Computed values

a shorted capacitor of wurtzite Ga0.67Sc0.33N (0001) between W-ended WN(0001) electrodes, 8 cation planes thick, ordered alloy with zigzag chains of the rarer cation, NiAs-type WN strained to fit the film, single domain, at the interface that the polarization points toward by r²SCAN+rVV10 (remark: not checked against measurements; an interface reacted; the film reconstructed here) -> surface density of contacts between the film's N and the electrode's W 31.7 per nm², d_min(N_film–W_electrode) 2.03 angstrom, average length of interfacial contacts between N atoms of the film and W atoms of the electrode 2.05 angstrom, surface density of contacts between the film's Ga and the electrode's W 14.1 per nm², d_min(Ga_film–W_electrode) 2.60 angstrom, average length of interfacial contacts between Ga atoms of the film and W atoms of the electrode 2.86 angstrom
a shorted capacitor of wurtzite Al0.86B0.14N (0001) between W(111) electrodes, 8 cation planes thick, ordered alloy with zigzag chains of the rarer cation, bcc W strained to fit the film, abrupt single-domain model, at the interface that the polarization points away from by r²SCAN+rVV10 (remark: not checked against measurements) -> surface density of contacts between the film's N and the electrode's W 17.9 per nm², d_min(N_film–W_electrode) 1.94 angstrom, average length of interfacial contacts between N atoms of the film and W atoms of the electrode 2.30 angstrom, surface density of contacts between the film's B and the electrode's W 1.8 per nm², d_min(B_film–W_electrode) 2.43 angstrom, average length of interfacial contacts between B atoms of the film and W atoms of the electrode 2.43 angstrom